Calculated properties

* BeMgP$_{4}$Sn$_{2}$ [I$\bar{4}$]: r2SCANh computed band gap 1.98 eV
* barium metasilicate (BaSiO$_{3}$) [P2$_{1}$2$_{1}$2$_{1}$], temperature: 150: Boltzmann equation in r2SCAN mean lattice thermal conductivity at 150 K by the Boltzmann equation in r2SCAN 1.62 W/(m K), lattice thermal conductivity in its worst direction at 150 K by the Boltzmann equation in r2SCAN 1.04 W/(m K), ratio of the best direction's lattice thermal conductivity to the worst's at 150 K by the Boltzmann equation in r2SCAN 2.59, mean width of the phonons, as a share of their frequency, at 150 K by the Boltzmann equation in r2SCAN 4.37 %, share of the lattice thermal conductivity that is tunnelling between modes at 150 K by the Boltzmann equation in r2SCAN 12.82 %
* Fe$_{5}$Ga$_{2}$Mn$_{5}$ [C2/m]: DFT-r2SCAN volume 13.0 Å³/atom
* Cs4Tl2O [R-3m]: DFT-r2SCAN least plasma energy over polarisations 0.62 eV, ratio of the second-greatest to the greatest of the three principal plasma energies 1, share of sunlight that a flat surface absorbs 60 %, transmittance of daylight through a film 10 nm thick 47 %, plasmonic quality −ε1/ε2 at 633 nm 0.19, reflectance at 633 nm 52 %
* Hf$_{3}$N [R$\bar{3}$c]: r2SCAN, from the optical spectrum plasma energy of the free electrons 3.00 eV
* monoclinic indium germanate: HSEsol magnetic moment 0.00 μB/atom
* BiSb$_{4}$Te$_{7}$ [P$\bar{3}$m1]: optB86b-vdW volume 32.7 Å³/atom
* Ho2C2Te [C2/c]: DFT-r2SCAN (remark: 4f moments left out) magnetic moment 0.00 μB/atom
* Ba$_{2}$Sb$_{2}$Zn [Ibam], temperature: 300: DFT-HSE06 lattice thermal conductivity along c at 300 K by the Boltzmann equation in HSE06 1.55 W/(m K)
* MgZn3S4 [I-42m]: r2SCAN+rVV10 magnetic moment 0.00 μB/atom
* (101) BeO$_{4}$Rh$_{2}$ surface [Pnma]: r2SCAN+U ionization potential 4.92 eV
* CFGdN$_{2}$ [Cmcm]: DFT-r2SCAN shear modulus 50 GPa, Young's modulus 126 GPa
* Br$_{4}$SrZn [I4$_{1}$/a]: DFT-r2SCAN lattice thermal conductivity along a at 300 K by the Boltzmann equation in r2SCAN 0.91 W/(m K), lattice thermal conductivity along b at 300 K by the Boltzmann equation in r2SCAN 0.91 W/(m K), lattice thermal conductivity along c at 300 K by the Boltzmann equation in r2SCAN 0.60 W/(m K), free path beyond which half of the heat is carried at 300 K by the Boltzmann equation in r2SCAN 9.2 nm, mean lattice thermal conductivity with one isotope of each element at 300 K by the Boltzmann equation in r2SCAN 0.81 W/(m K), share of the heat-carrying phonons' scattering that is by four-phonon collisions at 300 K by the Boltzmann equation in r2SCAN 13.9 %
* Ca$_{2}$O$_{4}$Zr [Pbam]: DFT-HSE06 computed band gap 5.47 eV
* LiN$_{4}$Ti$_{3}$ [Cmmm]: DFT-r2SCAN lowest optical vibration at Γ 119 cm⁻¹, highest vibration at Γ, without the longitudinal shift 687 cm⁻¹
* La$_{3}$O$_{12}$Ti$_{4}$ [Amm2]: r2SCAN+rVV10 bulk modulus 196 GPa